Simulation summary

| Crystal | Space group | Theory | Theoretical direct gap E_g^dir [eV] | Theoretical energy gap including spin-orbit interaction [eV] | Mass density [g/cm^3] | Energy above the lowest-energy combination of other phases [meV/atom] | measured |
|---|---|---|---|---|---|---|---|
| barium silver tin sulfide (BaAg₂SnS₄) | I222, no. 23 | DFT-HSE06 | 2.10 | 1.42 | 4.86 | -48 | band gap = 1.88 eV (orthorhombic, single crystal), density = 4.994 g/cm³ (orthorhombic, directly measured density) |